First-principles data

1. rutile germanium dioxide in P4₂/mnm, point defect Znᵢ: DFT (r2SCAN) minimum Zn–O interatomic distance in charge state +2 1.85 Å